{"formula": "monoclinic Hf8C2N3", "sg": "C2/m, #12", "xc": "HSE06", "D(E) averaged from about 0.4 eV below to about 0.4 eV above E_F [states/eV per atom]": 0.317}
{"formula": "tetragonal BaZnGa2Al", "sg": "I-4m2, #119", "case": "neutral interstitial Al (Al_i), supercell of 25 atoms", "xc": "HSE06", "D(E) averaged from about 0.4 eV below to about 0.4 eV above E_F [states/eV per atom]": 0.235}